{"compound": "BiLa3Ni", "space_group": "#62", "system": "(011) surface plane", "method": "r²SCAN", "surface energy per unit area [J m⁻²]": 0.8}
{"compound": "F6SnZn", "space_group": "#148", "system": "(01-12) surface plane", "method": "r2SCAN+rVV10", "surface energy per unit area [J m⁻²]": 0.5}
{"compound": "TaMo2Ga2B4", "space_group": "Immm", "system": "(010) surface", "method": "r²SCAN", "work function Φ [eV]": 4.0}
{"compound": "In27Bi25O", "space_group": "P1", "method": "r2SCAN+rVV10", "E_form [eV/atom]": -0.1}
{"compound": "Ga3Pt", "space_group": "#63", "method": "r²SCAN", "net magnetic moment μ [μB per atom]": 0.0}
{"compound": "Cu2LiLu3S6", "space_group": "#157", "method": "r²SCAN", "E_form [eV/atom]": -1.7}
{"compound": "KNa11BiNb3O16", "space_group": "C2", "system": "(110) surface", "method": "r²SCAN", "remark": "may be polar", "surface energy per unit area [J m⁻²]": 1.0}
{"compound": "Zr3Ta8C7", "space_group": "C2/m", "system": "(113) surface", "method": "r²SCAN", "work function Φ [eV]": 3.9}